Compound, Space group, System, Theory, Remark, Result
RbNaAsH, "P3m1, No. 156", -, AK13, -, hole mass (harmonic mean over directions) 1.923 m_e
RaSrSTe, R3m, -, WC, -, mean electron mass 0.41 electron masses
PtPd2, "P-3m1, No. 164", +1% biaxial strain in the (0001) plane, SCAN, -, volume 14.9 Å³ per atom
Ti3TeO5, P31m, -, HSE06+D3, -, lowest optical phonon at the zone centre (negative if imaginary) 94.29 cm⁻¹
SnSi5, "I-4m2, No. 119", -, v2-sregTM, -, mean electron mass 0.29 electron masses
SrGaB2S6, "R-3, No. 148", -, rVV10, -, density of states within about 0.4 eV of the Fermi level 0.652 states/eV per atom
TaNbSi4, "Cm, No. 8", -, rMS-RPBEl, doubtful: it includes the strain energy of another functional's geometry, energy of formation -0.04 eV per atom
MgZn2O3, "P3m1, No. 156", +3% biaxial strain in the (0001) plane, PET-OMat-S+D3(BJ) (machine-learned potential), -, volume 12.5 Å³ per atom
Ta4GeSn3, "P-43m, No. 215", -, HSE, doubtful, density of states within about 0.2 eV of the Fermi level 0.551 states/eV per atom
Ag2NiO2, "R-3m, No. 166", -, GGA-PBEsol, -, density of states within about 0.2 eV of the Fermi level 0.525 states/eV per atom; spin polarisation near the Fermi level 51.41 %; largest spin moment on one atom 0.426 μB
AsTe2, "C2/m, No. 12", +4.5% shear strain between [001] and [010], r²SCAN, -, calculated band gap 0.00 eV
CsGaCdBr6, P312, -, r²SCAN, -, volume 37.8 Å³ per atom
ZrRuN, "P4/nmm, No. 129", -, MACE-MPA-0 (machine-learned potential), without LO-TO splitting, top optical phonon 486 cm⁻¹
Sn5Ge2Si3, "Imm2, No. 44", -, r²SCAN, -, lattice constant a 4.252 Å; lattice constant b 4.276 Å; lattice constant c 30.47 Å; density 4.934 g/cm³; mean distance to the nearest neighbour 2.580 Å
NiAs-type chromium(II) selenide, "P6_3/mmc, No. 194", -, r2SCAN+rVV10, not the ground state, energy of formation -0.68 eV per atom
TaMnRu2, P4/mmm, -, WC, -, net moment 0.95 μB per atom